According to HSE, the (110) Au5 Ti3 surface [No. 123] (7.2 Å film) (remark: doubtful) has an E_vac − EF of 4.38 eV.